Computed values

1. Ga3Al2As5 (R3m), (11-20) surface, 4.0 Å film: PBEsol mean distance to the nearest neighbour 2.395 Å, distance between the film's outermost nuclei 2.507 Å, shortest distance between two atoms 2.392 Å
2. H-phase Ti2AlN(11-20) surface, 6.0 Å film: PBE mean distance to the nearest neighbour 2.182 Å, distance between the film's outermost nuclei 4.418 Å, shortest distance between two atoms 1.931 Å
3. NaLiSb2Se4(010) surface (No. 8), 14.3 Å film: PBEsol mean distance to the nearest neighbour 2.627 Å, distance between the film's outermost nuclei 11.99 Å, shortest distance between two atoms 2.496 Å
4. graphite (carbon) (No. 194), two-dimensional (2D) nanosheet, 2 layers: rev-vdW-DF2 mean distance to the nearest neighbour 1.423 Å, height between the outermost atoms 3.358 Å, mean spacing of the layers 3.358 Å
5. Hf3WO8(010) surface (No. 65), 10.4 Å film: PBE mean distance to the nearest neighbour 2.013 Å, distance between the film's outermost nuclei 9.432 Å, shortest distance between two atoms 1.836 Å
6. tellurium(001) surface (No. 221), 9.6 Å film: PBE mean distance to the nearest neighbour 3.050 Å, distance between the film's outermost nuclei 6.099 Å, shortest distance between two atoms 3.050 Å
7. TiNbO4 (I-4m2), (100) surface, 3.9 Å film: PBEsol mean distance to the nearest neighbour 1.867 Å, distance between the film's outermost nuclei 2.312 Å, shortest distance between two atoms 1.783 Å
8. CrCo(110) surface (No. 123), 3.5 Å film: PBEsol (remark: doubtful) mean distance to the nearest neighbour 2.289 Å, distance between the film's outermost nuclei 1.552 Å, shortest distance between two atoms 2.268 Å
9. ordered PbS0.5Se0.5(110) surface (No. 123), 6.0 Å film: PBEsol mean distance to the nearest neighbour 2.734 Å, distance between the film's outermost nuclei 2.857 Å, shortest distance between two atoms 2.662 Å
10. Mo3ReS5Te3 (No. 8), two-dimensional (2D) nanosheet, 1 layer: PBE+D3(BJ) mean distance to the nearest neighbour 2.468 Å, height between the outermost atoms 3.667 Å, lattice constant a 3.252 Å, lattice constant b 11.29 Å
11. osbornite (titanium mononitride), (001) slab, 12.7 Å film: PBE mean distance to the nearest neighbour 2.077 Å, distance between the film's outermost nuclei 10.74 Å, shortest distance between two atoms 1.986 Å
12. NbNO(100) surface (No. 109), 5.9 Å film: PBEsol mean distance to the nearest neighbour 1.929 Å, distance between the film's outermost nuclei 4.616 Å, shortest distance between two atoms 1.831 Å
13. PtNiGe2(100) surface (No. 31), 5.4 Å film: PBEsol mean distance to the nearest neighbour 2.372 Å, distance between the film's outermost nuclei 3.566 Å, shortest distance between two atoms 2.301 Å
14. PtNiSi(100) surface (No. 119), 3.9 Å film: PBEsol mean distance to the nearest neighbour 2.347 Å, distance between the film's outermost nuclei 2.021 Å, shortest distance between two atoms 2.337 Å
15. WTeSe (No. 6), two-dimensional (2D) nanosheet, 1 layer: PBE+D3(BJ) mean distance to the nearest neighbour 2.622 Å, height between the outermost atoms 3.994 Å, lattice constant a 3.355 Å, lattice constant b 6.077 Å
16. tantalum diselenide (No. 194), two-dimensional (2D) nanosheet, 2 layers: PBE+D3(BJ) mean distance to the nearest neighbour 2.598 Å, height between the outermost atoms 9.730 Å, mean spacing of the layers 6.360 Å
17. Ru2Si(001) surface (No. 62), 7.4 Å film: PBEsol mean distance to the nearest neighbour 2.420 Å, distance between the film's outermost nuclei 5.882 Å, shortest distance between two atoms 2.340 Å
18. TaNbP2 (Imm2), (100) surface, 5.0 Å film: PBEsol mean distance to the nearest neighbour 2.441 Å, distance between the film's outermost nuclei 3.301 Å, shortest distance between two atoms 2.356 Å
19. magnesium silicon nitride(11-20) surface (No. 156), 4.7 Å film: PBE mean distance to the nearest neighbour 1.774 Å, distance between the film's outermost nuclei 3.531 Å, shortest distance between two atoms 1.638 Å
20. Ta2Si (I4/mcm), (101) surface, 3.9 Å film: PBEsol mean distance to the nearest neighbour 2.579 Å, distance between the film's outermost nuclei 2.381 Å, shortest distance between two atoms 2.508 Å
21. MoAg(010) surface (No. 11), 8.2 Å film: PBEsol mean distance to the nearest neighbour 2.511 Å, distance between the film's outermost nuclei 6.412 Å, shortest distance between two atoms 2.330 Å
22. La2Pd4CdPb(10-10) surface (No. 164), 4.0 Å film: PBEsol mean distance to the nearest neighbour 2.685 Å, distance between the film's outermost nuclei 2.395 Å, shortest distance between two atoms 2.664 Å
23. Cr3Fe2 (C2/m), (100) surface, 17.1 Å film: LDA mean distance to the nearest neighbour 2.293 Å, distance between the film's outermost nuclei 15.50 Å, shortest distance between two atoms 2.143 Å
24. B2 CoAl (Pm-3m), (110) surface, 6.0 Å film: PBE mean distance to the nearest neighbour 2.446 Å, distance between the film's outermost nuclei 4.203 Å, shortest distance between two atoms 2.414 Å